In$_3$RuBa (R$\bar{3}$m), Ir incorporated on the Ru sublattice (Ir$_\text{Ru}$), 1 of 7 replaced; r2SCAN; ΔE$_{sub}$: -0.34 eV
HgSn$_3$Pb$_2$Te$_6$ (P$\bar{1}$), neutral Te-site vacancy (V$_\text{Te}$) (next to 2 Hg, 1 Pb and 3 Sn), 36-atom supercell; MS-PBEl; density of states N(E) averaged over approximately E$_F$ ± 0.4 eV: 0.309 states/eV per atom
orthorhombic MgSiN$_2$, Ge incorporated on the N sublattice (Ge$_\text{N}$) (site 2 of 2), 1 of 16 replaced; RS-DDH; calculated gap between the highest occupied and lowest unoccupied levels: 2.019 eV; net spin magnetisation per cell: 1 μB; largest local spin magnetic moment μ$_{spin}$: 0.326 μB
InPtSr (P31m), Sn incorporated on the In sublattice (Sn$_\text{In}$), 1 of 9 replaced; HSE06; ΔE$_{sub}$: -0.17 eV
CdBeSSe (11$\bar{2}$0) surface (P3m1), t$_{film}$ = 13.3 Å; HSE06; calculated band-gap energy: 2.45 eV
B8 MgTe; PBEsol; elastic stiffness c44: 20.77 GPa; ν$_H$: 0.298; polycrystalline P-wave velocity: 4.067 km/s; v$_t$ (polycrystal): 2.181 km/s; θ$_D$ from elastic constants: 245.5 K
Co$_4$IrTi (F$\bar{4}$3m); WC; density of states N(E) averaged over approximately E$_F$ ± 0.4 eV: 1.287 states/eV per atom; degree of spin polarisation around E$_F$: -53.31 %; largest local spin magnetic moment μ$_{spin}$: 1.528 μB
PbMn$_4$Sc$_4$Si$_3$ (I4mm); PBEsol; density of states N(E) averaged over approximately E$_F$ ± 0.4 eV: 0.778 states/eV per atom; degree of spin polarisation around E$_F$: -14.50 %; Voigt–Reuss–Hill shear modulus: 57.45 GPa; E$_{VRH}$: 147.6 GPa; largest normal-mode wavenumber at the simulation cell's Brillouin-zone center: 362.2 cm-1; largest local spin magnetic moment μ$_{spin}$: 2.095 μB
BiCaS$_2$Cl (100) surface (C2/m), t$_{film}$ = 6.6 Å; r2SCAN; average nearest-neighbor distance ⟨d$_{NN}$⟩: 2.586 angstrom; slab thickness between the outermost nuclei: 5.590 angstrom; separation of the closest pair of atoms: 2.428 angstrom
Pt4NiAu (P4/mmm), neutral Pt vacancy (next to 4 Ni and 8 Pt), 24-atom cell, from the pure elements; LDA (remark: doubtful: it includes the strain energy of another functional's geometry); defect formation energy: 1.79 eV
BiAgPd$_6$ (P4/mmm), neutral Bi-site vacancy (V$_\text{Bi}$), 32-atom supercell; PBEsol; density of states N(E) averaged over approximately E$_F$ ± 0.4 eV: 0.910 states/eV per atom
AuCsClF$_2$ (C2/m); SCAN+rVV10 (remark: doubtful: it includes the strain energy of another functional's geometry); ΔE$_f$: -1.73 eV per atom